Q: What does r2SCAN give for Hf5Rh6In (space group No. 71)?
A: The imaginary dielectric function ε2 (interband only) at 3 eV is 12 and the imaginary dielectric function ε2 (interband only) at 5 eV is 13.

Task: estimate the r2SCAN result for La2Pd5Zn2 (space group No. 123).
Answer: imaginary dielectric function ε2 (interband only) at 0.5 eV 47, imaginary dielectric function ε2 (interband only) at 0.75 eV 31, imaginary dielectric function ε2 (interband only) at 1 eV 30, imaginary dielectric function ε2 (interband only) at 1.25 eV 28, imaginary dielectric function ε2 (interband only) at 1.5 eV 21 and imaginary dielectric function ε2 (interband only) at 2 eV 13

Task: estimate the r2SCAN result for SrMg2Ir (space group No. 63).
Answer: imaginary dielectric function ε2 (interband only) at 3 eV 10 and imaginary dielectric function ε2 (interband only) at 5 eV 3.1

Task: estimate the r2SCAN result for YMg5Pd2 (space group No. 71).
Answer: imaginary dielectric function ε2 (interband only) at 3 eV 5.9 and imaginary dielectric function ε2 (interband only) at 5 eV 3.0

Task: estimate the r2SCAN result for BaPd6Au6 (space group Immm).
Answer: imaginary dielectric function ε2 (interband only) at 0.5 eV 91, imaginary dielectric function ε2 (interband only) at 0.75 eV 46, imaginary dielectric function ε2 (interband only) at 1 eV 30, imaginary dielectric function ε2 (interband only) at 1.25 eV 22, imaginary dielectric function ε2 (interband only) at 1.5 eV 18 and imaginary dielectric function ε2 (interband only) at 2 eV 13

Q: What does r2SCAN give for Ir4SiP (space group No. 123)?
A: The imaginary dielectric function ε2 (interband only) at 0.5 eV is 36, the imaginary dielectric function ε2 (interband only) at 0.75 eV is 35, the imaginary dielectric function ε2 (interband only) at 1 eV is 14, the imaginary dielectric function ε2 (interband only) at 1.25 eV is 7.4, the imaginary dielectric function ε2 (interband only) at 1.5 eV is 4.4 and the imaginary dielectric function ε2 (interband only) at 2 eV is 3.8.

Task: estimate the r2SCAN result for Nb3Cr8Al (space group No. 160).
Answer: imaginary dielectric function ε2 (interband only) at 3 eV 24 and imaginary dielectric function ε2 (interband only) at 5 eV 12

Q: What does r2SCAN give for Sc4Ir7Si6 (space group No. 229)?
A: The imaginary dielectric function ε2 (interband only) at 3 eV is 21 and the imaginary dielectric function ε2 (interband only) at 5 eV is 11.

Q: What does r2SCAN give for Y2HfPt4Ga3 (space group No. 115)?
A: The imaginary dielectric function ε2 (interband only) at 0.5 eV is 72, the imaginary dielectric function ε2 (interband only) at 0.75 eV is 48, the imaginary dielectric function ε2 (interband only) at 1 eV is 30, the imaginary dielectric function ε2 (interband only) at 1.25 eV is 23, the imaginary dielectric function ε2 (interband only) at 1.5 eV is 21 and the imaginary dielectric function ε2 (interband only) at 2 eV is 14.

Q: What does r2SCAN give for Nb4MoIr5 (space group No. 123)?
A: The imaginary dielectric function ε2 (interband only) at 0.5 eV is 38, the imaginary dielectric function ε2 (interband only) at 0.75 eV is 26, the imaginary dielectric function ε2 (interband only) at 1 eV is 18, the imaginary dielectric function ε2 (interband only) at 1.25 eV is 13, the imaginary dielectric function ε2 (interband only) at 1.5 eV is 16 and the imaginary dielectric function ε2 (interband only) at 2 eV is 27.

Q: What does r2SCAN give for Cu2Au7Al2 (space group No. 71)?
A: The imaginary dielectric function ε2 (interband only) at 3 eV is 10 and the imaginary dielectric function ε2 (interband only) at 5 eV is 4.8.

Q: What does r2SCAN give for Ba2NiAu (space group No. 38)?
A: The imaginary dielectric function ε2 (interband only) at 0.5 eV is 20, the imaginary dielectric function ε2 (interband only) at 0.75 eV is 20, the imaginary dielectric function ε2 (interband only) at 1 eV is 21, the imaginary dielectric function ε2 (interband only) at 1.25 eV is 19, the imaginary dielectric function ε2 (interband only) at 1.5 eV is 16 and the imaginary dielectric function ε2 (interband only) at 2 eV is 15.

Q: What does r2SCAN give for PtCuZn2 (space group No. 123)?
A: The imaginary dielectric function ε2 (interband only) at 3 eV is 11 and the imaginary dielectric function ε2 (interband only) at 5 eV is 7.4.

Q: What does r2SCAN give for VCr2Fe (space group No. 216)?
A: The imaginary dielectric function ε2 (interband only) at 0.5 eV is 22, the imaginary dielectric function ε2 (interband only) at 0.75 eV is 29, the imaginary dielectric function ε2 (interband only) at 1 eV is 39, the imaginary dielectric function ε2 (interband only) at 1.25 eV is 41, the imaginary dielectric function ε2 (interband only) at 1.5 eV is 34 and the imaginary dielectric function ε2 (interband only) at 2 eV is 24.

Q: What does r2SCAN give for Sc3Ga2Al (space group P4/mmm)?
A: The imaginary dielectric function ε2 (interband only) at 0.5 eV is 12, the imaginary dielectric function ε2 (interband only) at 0.75 eV is 18, the imaginary dielectric function ε2 (interband only) at 1 eV is 23, the imaginary dielectric function ε2 (interband only) at 1.25 eV is 35, the imaginary dielectric function ε2 (interband only) at 1.5 eV is 40 and the imaginary dielectric function ε2 (interband only) at 2 eV is 27.

Task: estimate the r2SCAN result for Au4GaAl (space group P4/mmm).
Answer: imaginary dielectric function ε2 (interband only) at 3 eV 12 and imaginary dielectric function ε2 (interband only) at 5 eV 4.6

Q: What does r2SCAN give for SrRhZn (space group No. 62)?
A: The imaginary dielectric function ε2 (interband only) at 0.5 eV is 41, the imaginary dielectric function ε2 (interband only) at 0.75 eV is 33, the imaginary dielectric function ε2 (interband only) at 1 eV is 26, the imaginary dielectric function ε2 (interband only) at 1.25 eV is 24, the imaginary dielectric function ε2 (interband only) at 1.5 eV is 22 and the imaginary dielectric function ε2 (interband only) at 2 eV is 17.

Q: What does r2SCAN give for ZrTa5C6 (space group C2/m)?
A: The imaginary dielectric function ε2 (interband only) at 0.5 eV is 43, the imaginary dielectric function ε2 (interband only) at 0.75 eV is 15, the imaginary dielectric function ε2 (interband only) at 1 eV is 11, the imaginary dielectric function ε2 (interband only) at 1.25 eV is 12, the imaginary dielectric function ε2 (interband only) at 1.5 eV is 9.9 and the imaginary dielectric function ε2 (interband only) at 2 eV is 6.8.

Q: What does r2SCAN give for CaCuGe3 (space group No. 107)?
A: The imaginary dielectric function ε2 (interband only) at 3 eV is 21 and the imaginary dielectric function ε2 (interband only) at 5 eV is 7.0.

Task: estimate the r2SCAN result for Cu2Au4ZnIn (space group No. 166).
Answer: imaginary dielectric function ε2 (interband only) at 3 eV 11 and imaginary dielectric function ε2 (interband only) at 5 eV 5.3

Task: estimate the r2SCAN result for NbGaSi (space group No. 63).
Answer: imaginary dielectric function ε2 (interband only) at 0.5 eV 13, imaginary dielectric function ε2 (interband only) at 0.75 eV 10, imaginary dielectric function ε2 (interband only) at 1 eV 12, imaginary dielectric function ε2 (interband only) at 1.25 eV 19, imaginary dielectric function ε2 (interband only) at 1.5 eV 19 and imaginary dielectric function ε2 (interband only) at 2 eV 20

Q: What does r2SCAN give for Au4GaGe (space group No. 123)?
A: The imaginary dielectric function ε2 (interband only) at 3 eV is 8.0 and the imaginary dielectric function ε2 (interband only) at 5 eV is 5.0.

Task: estimate the r2SCAN result for YMgNi2 (space group Amm2).
Answer: imaginary dielectric function ε2 (interband only) at 0.5 eV 53, imaginary dielectric function ε2 (interband only) at 0.75 eV 56, imaginary dielectric function ε2 (interband only) at 1 eV 48, imaginary dielectric function ε2 (interband only) at 1.25 eV 28, imaginary dielectric function ε2 (interband only) at 1.5 eV 23 and imaginary dielectric function ε2 (interband only) at 2 eV 18

Task: estimate the r2SCAN result for Ca2Ni3SnGe (space group No. 51).
Answer: imaginary dielectric function ε2 (interband only) at 3 eV 6.0 and imaginary dielectric function ε2 (interband only) at 5 eV 5.8

Q: What does r2SCAN give for Y2Sc3S6 (space group C2/m)?
A: The imaginary dielectric function ε2 (interband only) at 3 eV is 0.81 and the imaginary dielectric function ε2 (interband only) at 5 eV is 6.6.

Task: estimate the r2SCAN result for CsCl-type cobalt monosilicide (space group No. 221).
Answer: imaginary dielectric function ε2 (interband only) at 0.5 eV 20, imaginary dielectric function ε2 (interband only) at 0.75 eV 12, imaginary dielectric function ε2 (interband only) at 1 eV 13, imaginary dielectric function ε2 (interband only) at 1.25 eV 20, imaginary dielectric function ε2 (interband only) at 1.5 eV 22 and imaginary dielectric function ε2 (interband only) at 2 eV 17

Q: What does r2SCAN give for CaPdGa2Ge (space group No. 44)?
A: The imaginary dielectric function ε2 (interband only) at 3 eV is 16 and the imaginary dielectric function ε2 (interband only) at 5 eV is 7.4.

Task: estimate the r2SCAN+U result for SrLa2Mn2O7 (space group No. 139).
Answer: imaginary dielectric function ε2 (interband only) at 0.5 eV 3.0, imaginary dielectric function ε2 (interband only) at 0.75 eV 3.9, imaginary dielectric function ε2 (interband only) at 1 eV 2.6, imaginary dielectric function ε2 (interband only) at 1.25 eV 3.1, imaginary dielectric function ε2 (interband only) at 1.5 eV 9.6 and imaginary dielectric function ε2 (interband only) at 2 eV 2.6

Task: estimate the r2SCAN result for CaYPd4In2 (space group No. 187).
Answer: imaginary dielectric function ε2 (interband only) at 0.5 eV 92, imaginary dielectric function ε2 (interband only) at 0.75 eV 35, imaginary dielectric function ε2 (interband only) at 1 eV 15, imaginary dielectric function ε2 (interband only) at 1.25 eV 10, imaginary dielectric function ε2 (interband only) at 1.5 eV 11 and imaginary dielectric function ε2 (interband only) at 2 eV 7.7

Task: estimate the r2SCAN result for ordered Na2ZnSn0.5Ge0.5 (space group No. 38).
Answer: imaginary dielectric function ε2 (interband only) at 0.5 eV 2.0, imaginary dielectric function ε2 (interband only) at 0.75 eV 2.8, imaginary dielectric function ε2 (interband only) at 1 eV 3.6, imaginary dielectric function ε2 (interband only) at 1.25 eV 7.4, imaginary dielectric function ε2 (interband only) at 1.5 eV 11 and imaginary dielectric function ε2 (interband only) at 2 eV 24

Q: What does r2SCAN give for Y2Cu2Ga (space group No. 15)?
A: The imaginary dielectric function ε2 (interband only) at 3 eV is 6.4 and the imaginary dielectric function ε2 (interband only) at 5 eV is 7.7.

Q: What does r2SCAN give for Ca3Pt4Ga2 (space group C2/m)?
A: The imaginary dielectric function ε2 (interband only) at 3 eV is 7.5 and the imaginary dielectric function ε2 (interband only) at 5 eV is 5.2.